1. tetragonal YZrSn (P4/nmm): r2SCAN ρ_calc 6.29 g/cm³, decomposition energy (negative if stable) -12 meV/atom, E_coh 5.07 eV/atom, total DOS at the Fermi energy 0.62 per eV per atom
2. LiNbO3-type FeInO3 (R3c): r2SCAN ρ_calc 6.43 g/cm³, decomposition energy (negative if stable) 48 meV/atom, E_coh 4.84 eV/atom
3. Zr4InN (P2/m): r2SCAN ρ_calc 6.98 g/cm³, decomposition energy (negative if stable) 89 meV/atom, E_coh 5.79 eV/atom, total DOS at the Fermi energy 0.56 per eV per atom
4. triclinic SrNi2(PO4)2 (P-1): r²SCAN+U ρ_calc 4.37 g/cm³, decomposition energy (negative if stable) -6 meV/atom
5. orthorhombic Sc4Bi3Se (Cmmm): r²SCAN+rVV10 ρ_calc 7.31 g/cm³, decomposition energy (negative if stable) 38 meV/atom, E_coh 4.46 eV/atom, total DOS at the Fermi energy 0.33 per eV per atom
6. monoclinic SrP2 (P2_1/c): r2SCAN ρ_calc 3.38 g/cm³, decomposition energy (negative if stable) -1 meV/atom, E_coh 3.81 eV/atom
7. zinc-blende cadmium selenide (F-43m): r2SCAN ρ_calc 5.51 g/cm³, decomposition energy (negative if stable) -415 meV/atom, E_coh 2.56 eV/atom; vs measured: density 5.74 g/cm³ (zincblende, 300 K); CdSe (P63mc): cohesive energy 2.46 eV per atom (Born-Haber cycle)
8. Mo3B4 (Immm): r2SCAN ρ_calc 8.18 g/cm³, decomposition energy (negative if stable) 61 meV/atom, E_coh 6.38 eV/atom, total DOS at the Fermi energy 0.42 per eV per atom
9. monoclinic Cu2CdSnTe3Se (Cm): r²SCAN+rVV10 ρ_calc 6.02 g/cm³, decomposition energy (negative if stable) 25 meV/atom, E_coh 3.19 eV/atom
10. monoclinic BaSn2S3 (P2_1/m): r²SCAN+rVV10 ρ_calc 4.84 g/cm³, decomposition energy (negative if stable) -10 meV/atom, E_coh 4.27 eV/atom; vs measured: BaSn2S3 (monoclinic): density 4.88 g/cm³ (calculated from X-ray cell)
11. orthorhombic Rh2ZrSi (Cmcm): r2SCAN ρ_calc 8.80 g/cm³, decomposition energy (negative if stable) 22 meV/atom, E_coh 6.34 eV/atom, total DOS at the Fermi energy 0.52 per eV per atom
12. Ta9VO25 (I-4): r2SCAN ρ_calc 7.29 g/cm³, decomposition energy (negative if stable) -12 meV/atom, E_coh 7.26 eV/atom
13. hexagonal Cs3VF8 (P6_3mc): r²SCAN+U ρ_calc 4.32 g/cm³, decomposition energy (negative if stable) 8 meV/atom
14. orthorhombic Gd4Mo4O11 (Pbam): r²SCAN+U ρ_calc 7.65 g/cm³, decomposition energy (negative if stable) 112 meV/atom
15. orthorhombic Ba2ZnAs2 (Ibam): r²SCAN+rVV10 ρ_calc 5.38 g/cm³, decomposition energy (negative if stable) -58 meV/atom, E_coh 3.62 eV/atom
16. CdZrN2 (P3m1): r2SCAN ρ_calc 6.92 g/cm³, decomposition energy (negative if stable) 133 meV/atom, E_coh 5.01 eV/atom
17. Al2IrO6 (P42/mnm): r2SCAN ρ_calc 6.67 g/cm³, decomposition energy (negative if stable) 42 meV/atom, E_coh 5.62 eV/atom
18. tetragonal Ti3BiTe (P4/nmm): r2SCAN ρ_calc 6.85 g/cm³, decomposition energy (negative if stable) 111 meV/atom, E_coh 4.10 eV/atom, total DOS at the Fermi energy 0.69 per eV per atom
19. orthorhombic MgScCrS4 (Imma): r2SCAN ρ_calc 2.93 g/cm³, decomposition energy (negative if stable) 27 meV/atom, E_coh 4.63 eV/atom
20. popovite (Cu5O2(AsO4)2): r²SCAN+U ρ_calc 5.13 g/cm³, decomposition energy (negative if stable) 14 meV/atom
21. tetragonal GdBiTe (P4/nmm): r2SCAN ρ_calc 8.99 g/cm³, decomposition energy (negative if stable) -27 meV/atom, E_coh 4.05 eV/atom, total DOS at the Fermi energy 0.11 per eV per atom
22. orthorhombic CsDyCdTe3 (Cmcm): HSEsol ρ_calc 5.98 g/cm³, decomposition energy (negative if stable) -14 meV/atom; vs measured: density 5.956 g/cm³ (orthorhombic, X-ray density)
23. ScCoSi (Pnma): r²SCAN+rVV10 ρ_calc 5.08 g/cm³, decomposition energy (negative if stable) -59 meV/atom, E_coh 5.46 eV/atom, total DOS at the Fermi energy 0.33 per eV per atom
24. Ti5Bi4 (I4/m): r2SCAN ρ_calc 8.28 g/cm³, decomposition energy (negative if stable) -22 meV/atom, E_coh 3.88 eV/atom, total DOS at the Fermi energy 0.54 per eV per atom